DFT results

Calculations on bilayer α-In2Se3 (tetrahedral sides facing each other) sliding from AcBbA BcCaB to AcBbA CaAbC stacking (strain: +4% biaxial, stacking order: bottom → top, anions: uppercase) with r2SCAN+rVV10 (remark: not checked against measurements; a change to the β form may be easier than sliding) yield a barrier to relative in-plane translation of the layers of 27.34 meV per unit cell and an area-normalized sliding barrier of 1.799 meV/Å^2.